SrAl2O4 in P2_1/m
functional: AM05
remark: doubtful
CBM effective mass: 0.43 m₀

LaPd2GeSi in I4mm
functional: HSE06 hybrid DFT
electronic DOS in a window of about ±0.2 eV centered on the Fermi energy: 0.386 states/eV per atom
Voigt–Reuss–Hill shear modulus: 52.80 GPa
E_VRH: 138.2 GPa
C11: 192.8 GPa
C12: 62.65 GPa
C13: 97.09 GPa